First-principles data

TaWCSe2 (P3m1) by rVV10 -> formation enthalpy -0.43 eV per atom